Computed values

Sr2YTaO6 (space group P21/c), Hf substituting for Ta, 1 in 4 | r²SCAN | lattice parameter a 5.818 Å | lattice constant b 5.911 Å | cell length c 10.10 Å | mean dopant-site bond length (CN = 6) 2.075 Å | relative change in volume per atom 1.001 %
Ca2Ni3AlSi4 (space group #115), Al-site Sn, substituted fraction x = 1/4 | r²SCAN | lattice parameter a 3.959 Å | cell length c 10.06 Å | mean dopant-site bond length (CN = 8) 2.724 Å | relative change in volume per atom 1.221 %
WSi2C3 (space group #156) | r²SCAN | lattice parameter a 3.096 Å | cell length c 8.096 Å
CuAu23Si4 (space group I4/mmm) | r²SCAN | lattice parameter a 8.365 Å | cell length c 13.96 Å
In2Ga3AlAs6 (space group #25), As-site Se (site 4 of 4), substituted fraction x = 1/12 | r²SCAN | lattice parameter a 4.115 Å | lattice constant b 12.48 Å | cell length c 5.842 Å | mean dopant-site bond length (CN = 4) 2.649 Å | relative change in volume per atom 1.716 %
MgCu9Sn2 (space group #12) | r²SCAN | lattice parameter a 8.624 Å | lattice constant b 4.979 Å | cell length c 8.475 Å
W2MoS4Se2 (space group P-6m2), V substituting for Mo, 1 in 4 | r²SCAN+D3(BJ) | lattice parameter a 3.207 Å | cell length c 19.45 Å | mean dopant-site bond length (CN = 6) 2.457 Å | relative change in volume per atom -0.427 %
LaPd6Si4 (space group #187) | r²SCAN | lattice parameter a 7.076 Å | cell length c 3.998 Å
ilmenite-type MgTiO3, Ti-site Hf, 7.14% Hf substitution | HSE06 | lattice parameter a 5.063 Å | cell length c 13.89 Å | mean dopant-site bond length (CN = 6) 2.073 Å | relative change in volume per atom 0.943 %
famatinite-type Cu3SbSe4, Cu-site Hg (site 2 of 2), substituted fraction x = 1/12 | r²SCAN | lattice parameter a 5.720 Å | cell length c 11.38 Å | mean dopant-site bond length (CN = 4) 2.657 Å | relative change in volume per atom 2.776 %
Hf2TiGa2 (space group P4/mbm), Pb substituting for Ga, 1 in 12 | r²SCAN | lattice parameter a 7.027 Å | cell length c 3.792 Å | mean dopant-site bond length (CN = 9) 2.882 Å | relative change in volume per atom 1.863 %
Y3AlC (space group #221), C-site B, substituted fraction x = 1/8 | r²SCAN | lattice parameter a 4.904 Å | mean dopant-site bond length (CN = 6) 2.487 Å | relative change in volume per atom 0.995 %